ML HfSe2 on a Pb(111) electrode
functional: r2SCAN+rVV10
unrelaxed work of adhesion: 0.450 J m⁻²
interface distance d: 3.216 Å
work function Φ of the contact: 3.858 eV
vacuum level shift on adding the 2D layer: 1.037 eV

ML α-In2Se3 (tetrahedral In down) on a Cd(0001) electrode
functional: r2SCAN+rVV10
unrelaxed work of adhesion: 0.360 J m⁻²
interface distance d: 3.331 Å
work function Φ of the contact: 3.904 eV
vacuum level shift on adding the 2D layer: 1.519 eV